Simulation summary

According to the study of adsorption in HSE06 (starting from r2SCAN+rVV10's structures), a (001)-oriented surface of Tl2ZrTe3 in #11 (remark: at this coverage) has an E_ads(H) from HSE06 of 1.13 eV. According to the study of adsorption in HSE06 (starting from r2SCAN+rVV10's structures), the (100) surface of alpha-SnS in Pnma has an E_ads(H) from HSE06 of 1.42 eV. According to the study of adsorption in HSE06 (starting from r2SCAN's structures), the (010) surface of MgRh3 in Imm2 (remark: on one of two sides that nearly tie) has an E_ads(H) from HSE06 of -1.003 eV. At the the study of adsorption in HSE06 (starting from r2SCAN's structures) level, the (01-12) surface of Sc3SiTe2 in P-3m1 shows an E_ads(H) from HSE06 of -0.09 eV.